DFT results

VSnSb in Fddd was studied in r2SCAN meta-GGA, where its average Bader charge of V equals 0.71 e, its average Bader charge of Sn equals -0.24 e and its average Bader charge of Sb equals -0.47 e.
Within r2SCAN meta-GGA, TbReB4 in Pbam is found to have an average Bader charge of Tb of 1.66 e, an average Bader charge of Re of 0.35 e and an average Bader charge of B of -0.50 e.